First-principles data

Formula  Case  Functional  Remark  Quadrupole coupling C_Q of ¹¹⁵In [MHz]  Field-gradient asymmetry η
underdense amorphous InGaZnO4 of density 5.53 g/cm³  In atom (bonded to 4 O; to 5 O without the defect; 2.30 Å from the defect) at an O vacancy holding one H (charge +1; as H on metal; the missing O was bonded to 1 In, 1 Ga and 1 Zn; nearest metals Ga at 1.7 Å, Zn at 2.0 Å, In at 2.3 Å, Ga at 2.8 Å and Ga at 3.3 Å)  r²SCAN  such values missed their lab check, which had only other elements; a learned potential made the glass; includes a lasting rearrangement of the glass  296  0.15